MgBe2Zn2S5 in No. 160 was studied in DFT-PBEsol, where its bulk elastic modulus equals 78 GPa.
Within PET-OMat-S (machine-learned potential), RbY2TlSe4 in No. 187 is found to have a bulk elastic modulus of 36 GPa.
Within DFT-PBEsol, Ba2SrO3 in Cmcm is found to have a bulk elastic modulus of 78 GPa.
Within hybrid DFT (HSE06), SrZn2AlSi in No. 44 is found to have a bulk elastic modulus of 62 GPa.
Within DFT-PBEsol, GaSnO2 in No. 166 is found to have a bulk elastic modulus of 139 GPa.
Within DFT-PBEsol, Cu3Ag in P-6m2 is found to have a bulk elastic modulus of 149 GPa.
Within DFT-PBEsol, YAgSn2S4 in P2/m is found to have a bulk elastic modulus of 70 GPa.
Zr3Ti3MnCo2Pd3 in No. 35 was studied in DFT-PBEsol (remark: doubtful: it relaxed to a cell whose proportions differ from the given one's by over 8%), where its bulk elastic modulus equals 168 GPa.